Computed values

Task: estimate the PBEsol at r²SCAN's lattice result for Be on Ga's site next to Cl on O's site in β-Ga2O3 (C2/m) (charge 0, at a 4-fold site of Ga and a 3-fold site of O, Cs symmetry).
Answer: average Be–O bond length over 3 bonds to the defect Be 1.609 angstrom